- MnBaSi (P4/nmm, #129): r2SCAN+rVV10 electric field gradient Vzz at Ba 3.39 ×10²¹ V/m², ηQ(Ba) 0.00, absolute value of eQV_zz/h at the barium nucleus 19.4 MHz, highest zero-field quadrupole resonance frequency of the Ba nuclei 9.68 MHz, electric field gradient Vzz at Mn 1.73 ×10²¹ V/m², ηQ(Mn) 0.00
- VMnTlBr6 (C2, #5): r2SCAN+U+rVV10 electric field gradient Vzz at V 6.21 ×10²¹ V/m², ηQ(V) 0.90, absolute value of eQV_zz/h at the vanadium nucleus 7.81 MHz, highest zero-field quadrupole resonance frequency of the V nuclei 1.53 MHz
- Mn2VSi6 (C222, #21): DFT-r2SCAN electric field gradient Vzz at V 2.62 ×10²¹ V/m², ηQ(V) 0.48, absolute value of eQV_zz/h at the vanadium nucleus 3.29 MHz, highest zero-field quadrupole resonance frequency of the V nuclei 0.688 MHz, electric field gradient Vzz at Mn 1.56 ×10²¹ V/m², ηQ(Mn) 0.47
- Ba2Te3O8 (C2/c, #15): r2SCAN+rVV10 electric field gradient Vzz at Ba 6.83 ×10²¹ V/m², ηQ(Ba) 0.29, absolute value of eQV_zz/h at the barium nucleus 39.0 MHz, highest zero-field quadrupole resonance frequency of the Ba nuclei 19.8 MHz